rev-vdW-DF2 run on MgTlInSnS4 in I222 finished: cell volume per atom = 24.9 A^3/atom
PBEsol run on NbCuSe2 in P63mc finished: cell volume per atom = 18.3 A^3/atom
r2SCAN run on TiNi2 in Fd-3m, -1.6% uniaxial strain along [001] finished: cell volume per atom = 12.2 A^3/atom
vdW-DF-cx run on K2AlInO4 in P2/m finished: cell volume per atom = 13.0 A^3/atom